Calculated properties

Crystal, Symmetry, System, Functional, Remark, Result
N on O's site with added H near the interface of amorphous Al2O3 on ZnO(11-20), -, 2.3 Å into the ZnO from interface 1, HISS, one site in one model; shallow levels aren't counted; the passivant doesn't stay bonded at the defect; a more oxidized form may be more stable, stable charge with the Fermi level at the VBM of ZnO 4 e; stable charge with the Fermi level at the CBM of ZnO 0.00 e
gaseous Mo(acac)2, -, name: bis(acetylacetonato)molybdenum, binary-encounter-Bethe (BEB) theory on G0W0 levels//ωB97X-D3(BJ), not checked against measurements, total electron-impact ionization cross section at 50 eV 36.8 Å²; total electron-impact ionization cross section at 70 eV 39.1 Å²; total electron-impact ionization cross section at 100 eV 38.4 Å²; total electron-impact ionization cross section at 200 eV 31.0 Å²; total electron-impact ionization cross section at 500 eV 18.4 Å²; total electron-impact ionization cross section at 1000 eV 11.2 Å²
cubic AlAs (aluminum arsenide), F-43m, "recoil event initiated on the arsenic sublattice, bonded to 4 Al, 144-atom cell at 0 K, kicked about 3° off [100], 52° from pointing at a bonded neighbour, on a line that passes 1.9 Å from the Al atom 4.3 Å ahead, one trajectory after a recoil of 13.1 eV", r²SCAN molecular dynamics, an atom ends near the limit at which its site counts as vacant, number of vacant Al sites left 0.00; number of vacant As sites left 0.00
"hydroxylated monoclinic HfO2(-111) surface (2.3 terminal OH/nm², 2.3 bridging OH/nm²)", -, "N atom (bonded to 2 C and Si) of intact adsorbed SiH2(NMe2)2, coverage 0.76 per nm²", r²SCAN ΔSCF on r²SCAN+rVV10 geometries, not checked against measurements; a bond of the surface opens, core-level N 1s binding-energy shift (relative to N bonded to 2 C and Si in gaseous SiH2(NMe2)2) -0.70 eV; initial-state part of the N 1s shift (relative to N bonded to 2 C and Si in gaseous SiH2(NMe2)2) 0.55 eV; final-state (screening) part of the N 1s shift (relative to N bonded to 2 C and Si in gaseous SiH2(NMe2)2) -1.25 eV
formation of C5H5* and SiI3* from cyclo[CH(SiI3)CHCHCHCH]* on silicon-terminated HfSi(210) (axis convention b < c < a), -, -, rev-vdW-DF2, not checked against measurements; an adsorbate has partly split, reaction energy (each species adsorbed separately) -1.48 eV
wurtzite gallium(III) nitride, P6_3mc, "Mo incorporated on the Ga sublattice, charge +1, spin 1, about C3v symmetry, nucleus: N with 4 Ga at 1.94 to 1.95 Å, 4.98 Å from the atom with the most spin, mean of 3 alike", r²SCAN on HSE06 geometries, -, quadrupole coupling eQVzz/h of ¹⁴N 0.17 MHz; net spin on the atom (in its Voronoi cell) 0.004 electrons
Mo(NH3)(PF3)4 bound to the (001) face of β-Mo2N terminated by both molybdenum and nitrogen, -, -, RPBE//rev-vdW-DF2, "the same calculation in rev-vdW-DF2 missed its lab check; some starts fell apart, so it may be short-lived", "formation energy (against Mo(s), HF(g), PH3(g), NH3(g) and H2(g)) -5.15 eV"
amorphous In2O3, -, "O atom (bonded to 4 In; 3.76 Å from the defect) at interstitial H (charge +1; as a hydroxyl; nearest metals In at 2.6 Å, In at 2.6 Å, In at 2.6 Å, In at 2.7 Å and In at 2.8 Å)", r2SCAN, such values missed their lab check; a learned potential made the glass, quadrupole coupling C_Q of ¹⁷O 5.22 MHz; field-gradient asymmetry η 0.49
rhombohedral GeTe (germanium monotelluride), R3m, "polar rhombohedral structure, in compression along [10-10], other stresses relaxed", r2SCAN, -, distance between the Ge-Te neighbours that the load stretches most (at 0% compressive strain) 3.297 Å; distance between the Ge-Te neighbours that the load stretches most (at 0.8% compressive strain) 3.297 Å; distance between the Ge-Te neighbours that the load stretches most (at 2% compressive strain) 3.313 Å; distance between the Ge-Te neighbours that the load stretches most (at 4% compressive strain) 3.334 Å; distance between the Ge-Te neighbours that the load stretches most (at 6% compressive strain) 3.363 Å; distance between the Ge-Te neighbours that the load stretches most (at 8% compressive strain) 3.423 Å
monoclinic ordered Ga0.125Al0.875N, Cm, "Pd incorporated on the Al sublattice, an ordered alloy, on the 2a site with 4 N neighbours at a mean 1.90 Å, with the pure elements as reservoirs", r²SCAN with HSE06 band edges, not checked against measurements, formation energy with Fermi level in mid gap 7.36 eV; most stable charge with Fermi level in mid gap 0.00 e
"the aqueous cleavage of the Si-Si bond of SiHF-Si on an edge of a ten-atom cage cut from silicon and capped with H, as on a (100) face (a cluster model of silicon) by OH⁻ with N(CH3)4⁺", -, "3 further explicit waters, etchant at 1 mol/L, its parts already together, associative path", ωB97M-V/SMD//B3LYP-D4, this method missed its lab check, electronic energy of the reactant complex relative to the separated reactants -36.0 kJ/mol; electronic energy of the first intermediate relative to the separated reactants (adduct) -103.5 kJ/mol; electronic energy of the second intermediate relative to the separated reactants (with the bond broken and a new group on the center) -105.6 kJ/mol; electronic energy of the third transition state relative to the separated reactants (H transfer) -84.8 kJ/mol; electronic energy of the product complex relative to the separated reactants -168.9 kJ/mol
α-germanium, -, "pair made of substitutional As and substitutional Si, at the measured lattice, charge +1, C3v symmetry, local vibrational mode: the 2nd highest of 2, mainly a stretch of As-Si", HSE06, -, "harmonic wavenumber (64-site cell, one k-point) 361 cm-1"
bare Au(111) substrate, -, "ordered monolayer of the carboxylic acid C8H8O2 (R-COOH → RCOO* + ½ H2, R = benzyl), 4.58 molecules per nm², 2 per cell", rev-vdW-DF2, not checked against measurements; without the herringbone reconstruction, "reaction energy per molecule (from the uncoated surface and the gas, negative if favourable) -0.11 eV; reaction energy per area (from the uncoated surface and the gas, negative if favourable) -0.5 eV/nm²; work function of the uncoated surface 5.48 eV"
"silicon (100)-(2×1) surface, dimer dangling bonds each saturated by one H", -, "reaction Si-H* + CoCp(CO)2 → Si-Co(CO)2* + CpH (ligand exchange on a hydrogen-ended surface), 1.18 nm² cell", HSE06-D3(BJ)//r²SCAN+rVV10, not checked against measurements; the saddle covers only part of the step, "activation barrier (from the adsorbed state) 1.52 eV; transition-state energy (relative to the separated reactants) 1.03 eV; reverse barrier (from the adsorbed products) 1.65 eV; overall barrier (largest rise from any state to a later one, desorption included) 1.52 eV"
reactant complex of the gas-phase silylation MoO2(acac)2 + SiH2Cl2 → MoO2(SiHCl2)(acac) + Hacac, -, "singlet; Hacac: acetylacetone (enol), acac: acetylacetonate", PBE0-D3(BJ)//ωB97X-D3(BJ), not checked against measurements, enthalpy at 298 K relative to the separated reactants -27.7 kJ/mol
amorphous indium gallium zinc oxide with an atomic ratio of In:Ga:Zn = 2:3:1, -, "Zn atom (bonded to 5 O at 1.92 to 2.39 Å), defect-free, quenched sample 4", LAK on r²SCAN geometries, such values missed their lab check; a learned potential made the glass, quadrupole coupling C_Q of ⁶⁷Zn 21.7 MHz
bare TiC(100) surface, -, "ordered monolayer of the phosphonic acid C8H19O3P (R-PO(OH)2 → RPO3H* + ½ H2, R = octyl), 3.06 molecules per nm², 2 per cell", BEEF-vdW on rev-vdW-DF2 geometries, this kind of calculation missed its lab check; such changes were mostly too negative, change in work function on coating -0.11 eV
the transition state of the gas-phase ligand exchange Sn(N(CH3)2)4 + Zn(C2H5)2 → Sn(N(CH3)2)3(C2H5) + Zn(N(CH3)2)(C2H5), -, singlet path, ωB97X-D3(BJ), -, Sn-N distance (breaking bond) 2.12 Å; Sn-N Mayer bond order (breaking bond) 0.59; Zn-C distance (breaking bond) 2.18 Å; Zn-C Mayer bond order (breaking bond) 0.53; Sn-C distance (forming bond) 2.66 Å; Sn-C Mayer bond order (forming bond) 0.48
a-InGaO (In:Ga = 3:1), -, "Ga atom (bonded to 4 O; 2.78 Å from the defect) at interstitial H (charge +1; as a hydroxyl; nearest metals In at 2.4 Å, In at 2.6 Å, Ga at 2.8 Å, In at 2.8 Å and In at 3.0 Å)", r2SCAN, "not checked against measurements; a learned potential made the glass; includes a lasting rearrangement of the glass; without the cell's charged background, about 0.2 eV higher per unit of positive charge; with the core hole its sign may differ", initial-state Ga 1s binding-energy shift (relative to its element's mean in the defect-free film) 0.01 eV; initial-state Ga 1s binding-energy shift (relative to the same atom without the defect) 0.10 eV
alpha-quartz silicon dioxide, P3_221, "pair made of C incorporated on the O sublattice and S incorporated on the O sublattice, charge +1, spin 1/2, about C1 symmetry, nucleus: Si with 3 O at 1.60 to 1.64 Å and 1 C at 1.86 Å, 1.86 Å from the atom with the most spin", HSE06, -, net spin on the atom (in its Voronoi cell) 0.014 electrons; net s spin on the atom (in its PAW sphere) -0.004 electrons; net p spin on the atom (in its PAW sphere) -0.003 electrons; net d spin on the atom (in its PAW sphere) 0.006 electrons
"substitutional Mn (for Ni) at the NiAl/wurtzite-AlN (110)/(000-1) coincidence interface, AlN N-terminated", -, "one solute atom per 0.93 nm², matched at 8:11 surface cells, rotated by 12.4°, AlN strained by 3.7% and -2.7%", r2SCAN, "this method missed its lab check; an idealized interface, with no sites tried inside the AlN; the conductor would break within itself first", Rice-Wang change in the work of separation per solute atom (negative if embrittling) (solute on the NiAl fracture surface) -0.36 eV; change in the work of separation per area (solute on the NiAl fracture surface) -0.06 J/m²
H2 on Al/Ir-terminated IrAl(110) with 7.8 preadsorbed Cl atoms/nm², -, 1.02 nm² cell, r²SCAN+rVV10//rev-vdW-DF2, the same calculation in rev-vdW-DF2 missed its lab check on clean surfaces, adsorption energy (negative if bound) -0.04 eV
a-GaZnO (Ga:Zn = 1:2), -, "Ga atom (neighbours O at 1.81, 1.84, 1.84 and 1.89 Å; nearest metal Zn at 2.74 Å), defect-free, quenched sample 4", r²SCAN ΔSCF, not checked against measurements; a learned potential made the glass, core-level Ga 2p binding-energy shift (relative to its element's mean in the defect-free film) -0.10 eV
polar orthorhombic (Pca21) HfO2 with Y on 12.5% of the cation sites and Mo on 6.25% of the cation sites, -, "stress-free, one quasi-random Hf26Y4Mo2O64 cell, uniform polarization reversal with oxygen crossing the cation planes, through Pbcm", HSE06 on r²SCAN+rVV10 geometries, not checked against measurements, switching barrier 213.3 meV per formula unit